- NiCuAl (space group Cmcm), (010)-oriented surface, 11.7-Å-thick slab: HSEsol E<sub>vac</sub> − E<sub>F</sub> 4.72 eV
- Sn<sub>2</sub>Ge<sub>8</sub>SeS<sub>5</sub>Te<sub>4</sub> (space group Amm2): r²SCAN (remark: doubtful: the cell and its end members may not have kept one structure) ΔH<sub>mix</sub> relative to SnGe<sub>4</sub>Se<sub>3</sub>Te<sub>2</sub> (I4mm) and SnGe<sub>4</sub>S<sub>3</sub>Te<sub>2</sub> (I4mm) -1.049 meV atom⁻¹